First-principles data

Task: estimate the DFT (PBEsol) result for TmAu2 (I4/mmm).
Answer: lattice constant a 3.665 Å, c-axis lattice parameter 8.976 Å, ρ 15.50 g/cm^3, mean NN distance 2.991 Å and minimum interatomic distance 2.991 Å
In the lab, it shows a = 3.648, c = 8.9 Å (MoSi2 type).

Q: What does r2SCAN meta-GGA give for neutral aluminum on the titanium site in monoclinic Ti2NbRu6Al3 (C2/m, No. 12) (cell size N_atoms = 24)?
A: The near-Fermi-level density of states (DOS, window half-width ≈ 0.4 eV) is 0.619 states/eV per atom.

Q: What does HSE06 hybrid DFT give for aluminum substituting for zinc (site 1 of 2) in rhombohedral HgZn2S3 (R3m, No. 160) (1 in every 8 substituted) (remark: doubtful: it includes the strain energy of another functional's geometry)?
A: The ΔE_sub is 0.7 eV.

Q: What does PBEsol+DMFT give for neutral bismuth on the arsenic site in tetragonal Pd5BiAs (P4/mmm, No. 123) (cell size N_atoms = 28)?
A: The long-time d-shell moment in the paramagnet (maximum over sites) is 0.026 μB and the largest instantaneous d-electron local moment is 0.713 μB.

Task: estimate the DFT (PBEsol) result for tetragonal MnAgAl2 (P4/mmm, No. 123).
Answer: net magnetization 0.5 μB per atom

Q: What does PET-OMat-S (machine-learned potential) give for orthorhombic InB2As3 (Imm2, No. 44)?
A: The volume per atom is 18 Å3/atom.

Task: estimate the PET-OMat-S (machine-learned potential) result for monoclinic CsCaMnCl6 (C2, No. 5).
Answer: G_VRH 4.83 GPa, Young's modulus E in the Hill approximation 12.83 GPa, Poisson's ratio ν_H in the Hill approximation 0.328, longitudinal sound velocity v_l (polycrystalline) 2.827 km/s, transverse elastic wave velocity in the polycrystal 1.430 km/s and θ_D^el 146.7 K

Q: What does PET-OMat-S (machine-learned potential) give for W substituting for Nb (next to 2 Hf, 10 Nb and 2 Ti) in HfTiNb6 (Cmmm) (1 in 24)?
A: The ΔE_sub is 0.0 eV.

Task: estimate the PET-OMat-S (machine-learned potential) result for orthorhombic V5Mn6Ge (Cmmm, No. 65).
Answer: G_VRH 110.8 GPa, Young's modulus E in the Hill approximation 280.0 GPa, Poisson's ratio ν_H in the Hill approximation 0.264, longitudinal sound velocity v_l (polycrystalline) 6.726 km/s, transverse elastic wave velocity in the polycrystal 3.809 km/s and θ_D^el 552.2 K

Task: estimate the HSE06+D3 result for a sheet of monoclinic Hf2S3Se (Pm, No. 6) (4-layer stack).
Answer: computed energy gap 1.6 eV

Task: estimate the r²SCAN+D3(BJ) result for a (10-10)-oriented surface of rhombohedral Ba2NF (R-3m, No. 166) (film thickness 3.4 Å).
Answer: surface energy σ 0.7 J/m2

Task: estimate the AM05 result for a neutral Ta vacancy in CaTa2O6 (C2/m) (36-atom cell).
Answer: computed widest gap in the density of states around E_F 3.157 eV and computed energy separation between the highest filled and lowest empty states 0.498 eV
Measurements on undoped CaTa2O6 (phase not stated) find a band gap of 4.0 eV.

Task: estimate the r2SCAN meta-GGA result for neutral zirconium on the vanadium site in monoclinic ZrVSe4 (P2_1, No. 4) (24-atom cell, chemical potentials of the pure elements) (remark: doubtful: it includes the strain energy of another functional's geometry).
Answer: formation energy -1.9 eV

Q: What does DFT (PBEsol) give for the (110) surface of Ti3Sn (Cmcm) (5.0 Å film)?
A: The computed energy gap is 0.0 eV.

Q: What does r2SCAN meta-GGA give for monoclinic Sc6Ge2PTe3 (C2/m, No. 12)?
A: The formation energy is -1.3 eV/atom.

Q: What does HSE06 hybrid DFT give for a neutral phosphorus vacancy defect in a sheet of GeP (cell size N_atoms = 48) (remark: doubtful: a missing or small moment may come from starting with too little spin, or none)?
A: The work function φ is 5.2 eV.

Task: estimate the DFT (PBEsol) result for Zr2CoNiSi2 (Pmc21).
Answer: formation energy -1.0 eV/atom

Task: estimate the r2SCAN meta-GGA result for hexagonal Ni5Cu (P-6m2, No. 187).
Answer: near-Fermi-level density of states (DOS, window half-width ≈ 0.2 eV) 1.169 states/eV per atom, spin polarization around the Fermi energy -75.07 % and largest atomic spin magnetic moment 0.787 μB

Q: What does r2SCAN meta-GGA give for rhombohedral La6SeSO6 (R3, No. 146)?
A: The computed energy gap is 0.4 eV.

Q: What does r2SCAN meta-GGA give for a neutral H interstitial in Ba2Pd6BAs (C2/m) (30-atom cell)?
A: The near-Fermi-level density of states (DOS, window half-width ≈ 0.4 eV) is 0.458 states/eV per atom.

Task: estimate the optB88-vdW result for the (110) surface of Ca3Au4Ge2 (C2/m) (8.2 Å film).
Answer: near-Fermi-level density of states (DOS, window half-width ≈ 0.2 eV) 0.416 states/eV per atom

Task: estimate the r²SCAN+SOC result for hexagonal Hf6PtSe2 (P-62m, No. 189).
Answer: near-Fermi-level density of states (DOS, window half-width ≈ 0.2 eV) 0.452 states/eV per atom

Task: estimate the r²SCAN+SOC result for a (100)-oriented surface of tetragonal TiIrAl2 (I-4m2, No. 119) (film thickness 11.7 Å) (remark: doubtful: it includes the strain energy of another functional's geometry).
Answer: surface energy σ 2.0 J/m2

Task: estimate the r²SCAN+SOC result for monoclinic TlAuI6 (C2/m, No. 12) (remark: doubtful: it includes the strain energy of another functional's geometry).
Answer: formation energy -0.4 eV/atom